Simulation summary

VB₂(10-11) (P6/mmm)/VH₂(111) (Fm-3m) | r²SCAN+rVV10 | ideal work of separation: 2.34 J m-2 | shortest interatomic distance across the interface: 1.38 angstrom | work function of VB₂ minus that of VH₂: 0.19 eV
NiSb2 on InGaP2(001) | r²SCAN with HSE06 band edges (remark: this method failed its lab check) | ΦBn: 1.04 eV | ΦBp: 0.70 eV